- fluorinated C-type Y2O3(111), 9.3 F per nm², etch step *YF3 + *O + HF(g) + HF(g) → *YF3-F + *O-H + HF(g) (HF splitting its H-F bond over YF3 and O, with a second HF as the proton's relay), 1.94 nm² cell: r²SCAN+rVV10 (remark: the surface has many forms, and lower ones may exist) length of the new Y-F bond in the product 2.35 Å, length of the new O-H bond in the product 1.06 Å